formula, symmetry, case, method, remark, result, observed
SrAg2O4, I4_1/a, CB electrons, r2SCAN+SOC, "The undoped crystal's own electrons and holes change the coefficient by 10 μV/K or more up to 10¹⁸ per cm³ at 900 K, and the second set's often at heavier doping and lower temperature too. Those values hang on the gap, and on giving electrons and holes the same relaxation time. r2SCAN usually makes a gap too narrow. HSE06 gives these bands a gap of 2.47 eV", 900 K Seebeck coefficient when doped to 1e+18 carriers per cubic centimeter -627 μV K⁻¹; 900 K Seebeck coefficient when doped to 1e+19 carriers per cubic centimeter -562 μV K⁻¹; 900 K Seebeck coefficient when doped to 1e+20 carriers per cubic centimeter -366 μV K⁻¹; 900 K Seebeck coefficient when doped to 1e+21 carriers per cubic centimeter -170 μV K⁻¹, -
BaNb2O6, Pmma, CB electrons, HSE06+SOC, -, 900 K Seebeck coefficient when doped to 1e+18 carriers per cubic centimeter -667 μV K⁻¹; 900 K Seebeck coefficient when doped to 1e+19 carriers per cubic centimeter -469 μV K⁻¹; 900 K Seebeck coefficient when doped to 1e+20 carriers per cubic centimeter -272 μV K⁻¹; 900 K Seebeck coefficient when doped to 1e+21 carriers per cubic centimeter -97 μV K⁻¹, -
wurtzite CdSe, -, -, r2SCAN meta-GGA, -, slope of the CB edge energy vs. temperature at T = 300 K in a fixed cell -0.15 meV/K; fixed-lattice zero-point renormalisation of the conduction band edge -18 meV; fixed-lattice ΔE_CBM(300 K) -56 meV, -
Cu3Fe4V6O24, P1, -, r2SCAN+U and HSE06, signs depend on the cell's orientation, piezoelectric strain tensor component d31 -1.5 pC/N; piezoelectric strain tensor component d32 0.4 pC/N; piezoelectric strain tensor component d33 1.4 pC/N; piezoelectric strain tensor component d34 3.8 pC/N; piezoelectric strain tensor component d35 -1.8 pC/N; piezoelectric strain tensor component d36 -1.3 pC/N, -
YScIn2O6, R3, -, r2SCAN meta-GGA, signs depend on the cell's orientation, second-harmonic generation coefficient d22 -0.98 pm/V; second-harmonic generation coefficient d11 0.82 pm/V; second-harmonic generation coefficient d31 0.82 pm/V; second-harmonic generation coefficient d33 -0.57 pm/V, -
Hg4TeS3, Pmn21, holes, r2SCAN+SOC, "The undoped crystal's own electrons and holes change the coefficient by 10 μV/K or more up to 10¹⁹ per cm³ at 300 K, up to 10²⁰ at 600 K and up to 10²⁰ at 900 K, and the second set's often at heavier doping and lower temperature too. Those values, of which some even have their sign reversed, hang on the gap, and on giving electrons and holes the same relaxation time. r2SCAN usually makes a gap too narrow", 900 K Seebeck coefficient when doped to 1e+18 carriers per cubic centimeter -65 μV K⁻¹; 900 K Seebeck coefficient when doped to 1e+19 carriers per cubic centimeter -42 μV K⁻¹; 900 K Seebeck coefficient when doped to 1e+20 carriers per cubic centimeter 161 μV K⁻¹; 900 K Seebeck coefficient when doped to 1e+21 carriers per cubic centimeter 121 μV K⁻¹, -
CaGeF6, Fm-3m, hole carriers, r2SCAN+SOC, "The holes are so heavy that they may hop rather than move in bands, which the calculation assumes", maximum S²σ/τ at 300 K 27 ×10¹⁰ W/(m K² s); maximum S²σ/τ at 600 K 29 ×10¹⁰ W/(m K² s); maximum S²σ/τ at 900 K 28 ×10¹⁰ W/(m K² s), -
Ba3Rh2ZrO9, P63/mmc, -, r2SCAN meta-GGA, -, mean vibrational frequency 300 cm-1; Debye temperature θD from the average phonon frequency 575 K; width of the widest forbidden frequency range between phonon bands 161 cm-1; vibrational zero-point energy 55.8 meV/atom; specific heat at constant volume at 298 K 0.359 kJ/(kg K), -
Zr2Ni2InBi, I-42d, absolute temperature 300 K, r2SCAN meta-GGA, -, frequency ω at which the normalized cumulative κL reaches 50% 62 cm-1; frequency ω at which the normalized cumulative κL reaches 90% 126 cm-1, -
Ca3P2, C2/m, -, r2SCAN+rVV10, -, E_form -1.33 eV per atom, "Ca3P2 (phase not stated): formation enthalpy -506 kJ/mol (single crystal, 298 K)"
Hg2SiTe4, I-4, -, r2SCAN+rVV10, -, rms atomic displacement of mercury per Cartesian direction at 298 K 0.160 Å; rms atomic displacement of silicon per Cartesian direction at 298 K 0.112 Å; rms atomic displacement of tellurium per Cartesian direction at 298 K 0.122 Å, -
kesterite Cu2BeSnSe4, -, -, r2SCAN meta-GGA, -, electron polaron coupling constant α 0.110; electron polaron binding energy Ep 3.3 meV; polaron mass for electrons 0.10 m_e; Fröhlich α (holes) 0.308; stabilisation energy of the hole polaron 9.2 meV; ⟨ħω_LO⟩ 30 meV, -
InSbO4, P21/c, at 600 K, r2SCAN meta-GGA, -, size of cubic forces relative to harmonic forces in per cent for classical thermal motion 19; percentage contribution of four-phonon processes to the scattering of heat-carrying phonons 9; 100 × κC/(κP + κC) 5, -
Ca(N3)2, Fddd, -, r2SCAN meta-GGA, -, Ca-projected mean phonon frequency 188 cm-1; N-projected mean phonon frequency 651 cm-1, -
BiZnInS4, Imma, CB electrons, HSE06+SOC, -, 300 K Seebeck coefficient when doped to 1e+18 carriers per cubic centimeter -316 μV K⁻¹; 300 K Seebeck coefficient when doped to 1e+19 carriers per cubic centimeter -137 μV K⁻¹; 300 K Seebeck coefficient when doped to 1e+20 carriers per cubic centimeter -47 μV K⁻¹, -
CsAsF6, R-3, -, r2SCAN meta-GGA, -, specific heat at constant volume at 298 K 0.494 kJ/(kg K), -